Calculated properties

According to PET-OMAD-S (machine-learned potential), C2 Hf2 N1 Ta1 in No. 107 has a formation energy of -1.25 eV per atom.
At the HSE06 level, Li1 Lu3 Na2 S6 in No. 12 shows a calculated band gap of 3.21 eV.
At the r²SCAN level, brownmillerite Sr2In2O5 in Ima2 (+1.6% uniaxial strain along [100], other dimensions held) shows a mean distance to the nearest neighbour of 2.173 Å, a shortest distance from O to its first shell of neighbours of 2.037 Å and a longest distance from O to its first shell of neighbours of 2.681 Å.
At the r2SCAN+D3(BJ) level, Cl6 Cu2 Ge1 in No. 148 (cell parameters taken from Cu2SnCl6) (remark: without LO-TO splitting) shows a highest zone-center phonon frequency of 281 cm⁻¹.
At the PET-MAD-S 1.6 (machine-learned potential) level, As1 La1 Ti1 in No. 129 shows a shear modulus (Hill average) of 32.21 GPa, a Young's modulus (Hill average) of 82.13 GPa, an elastic constant C11 of 109.5 GPa, an elastic constant C12 of 75.02 GPa, an elastic constant C13 of 36.49 GPa and an elastic constant C33 of 68.65 GPa.
According to r²SCAN, ordered In0.2Al0.8N in No. 82 has an elastic Debye temperature of 756.8 K.
According to PBEsol, Mo2 Si3 Ti1 in No. 38 has a volume of 14.0 Å³ per atom.
At the bond-order (force field) level, wurtzite CdTe ([0001] axis strained uniaxially by -0.5%) shows a lowest optical phonon at the zone centre (negative if imaginary) of 46.53 cm⁻¹.
According to MS0, Ag3 As2 Fr1 Rb2 in No. 166 has a formation energy of -0.41 eV per atom.
When GaN (F-43m) is measured, the band gap is 3.23 eV (zincblende, direct, modulated photoreflectance). According to HSE06, zinc-blende GaN has a calculated band gap of 3.04 eV.
At the HSE06 level, Ba2 Ca1 Se3 in No. 164 shows a calculated band gap of 2.77 eV.
At the r²SCAN level, B1 Ga3 N2 P2 in No. 156 shows a formation energy of -0.33 eV per atom.
At the r²SCAN level, In2P3N5 in I-4m2 (at 2 GPa) shows a density of 5.235 g/cm³, a mean distance to the nearest neighbour of 1.991 Å and a mean distance from the P site to its 4 nearest neighbours of 1.946 Å.
According to HSE06, La6 N2 O2 S3 Se1 in No. 8 has a calculated band gap of 2.90 eV.
At the HSE06 level, Fe3Co4Ga in P4/mmm shows a net magnetic moment of 1.88 μB per atom.
At the PET-MAD-S 1.6+D3(BJ) (machine-learned potential) level, Fr1 Nb1 S4 Tl2 in No. 121 ([110] axis strained uniaxially by -0.8%) shows an energy relative to the unstrained cell of -0.735 meV/atom and a uniaxial stress, positive in tension of 0.281 GPa.
At the r2SCAN-L level, Zn5 Zr1 in No. 65 shows a formation energy of -0.17 eV per atom.
At the r²SCAN level, Cd1 Mg2 Ni3 Zn2 in No. 71 shows a lowest optical phonon at the zone centre (negative if imaginary) of 76.25 cm⁻¹.
At the PBEsol level, Ca1 O6 Se1 Sn1 in No. 149 shows a mean electron effective mass of 0.46 electron masses.
According to HSE06, TaHf2AlB8 in P6/mmm has a calculated band gap of 0.00 eV.
According to r2SCAN+SOC, Ag1 Ca10 Cu1 in No. 139 has a volume of 36.1 Å³ per atom.
According to LDA, Ge1 Mn1 Rh1 Ti1 in No. 216 has a bulk modulus of 245 GPa.
At the SevenNet-0+D3(BJ) (machine-learned potential) level, Bi1 S1 Sb1 Se2 in No. 12 shows a volume of 26.3 Å³ per atom.
According to PBEsol, ordered Cs1.5Rb0.5N3I in No. 75 has a volume of 28.3 Å³ per atom.
At the r²SCAN level, ordered Hg0.5Zn0.5Se in No. 115 shows a lattice constant a of 4.159 Å, a lattice constant c of 6.005 Å, a density of 6.776 g/cm³, a mean distance to the nearest neighbour of 2.520 Å, a shortest distance from Se to its first shell of neighbours of 2.472 Å and a longest distance from Se to its first shell of neighbours of 2.665 Å.
According to PET-OMat-S (machine-learned potential), Fe1 In1 Ir1 Zr1 in No. 216 (cell parameters taken from TiFeIrIn) (remark: without LO-TO splitting) has a highest zone-center phonon frequency of 233 cm⁻¹.
According to PBEsol, Ge1 I6 Rb1 Sb1 in No. 149 has a formation energy of -0.78 eV per atom.
At the PBEsol level, ordered MgAl0.75Ga0.25AsO in No. 1 shows a calculated band gap of 1.06 eV.
According to r²SCAN, Ge1 I1 K1 O6 in No. 149 ([1-100] axis strained uniaxially by +1.2%) has a lattice constant a of 5.067 Å, a lattice constant c of 6.033 Å, a density of 4.179 g/cm³, a mean distance to the nearest neighbour of 1.988 Å, a shortest distance from Ge to its first shell of neighbours of 1.900 Å and a longest distance from Ge to its first shell of neighbours of 1.913 Å.
According to r²SCAN, Au2AsPO8 in C2 has a density of 5.899 g/cm³, a mean distance to the nearest neighbour of 1.682 Å, a lattice constant a of 7.866 Å, a lattice constant c of 7.823 Å, a β of the conventional cell of 96.86 ° and a mean distance from P to its 4 nearest neighbours of 1.548 Å.
According to PET-OMat-S+D3(BJ) (machine-learned potential), Be3 S5 Se3 Zn5 in No. 156 has a bulk modulus of 76 GPa.
At the optB88-vdW level, PtSeTe in P-3m1 (-2.25% uniaxial strain along [1-100]) shows a volume of 24.0 Å³ per atom.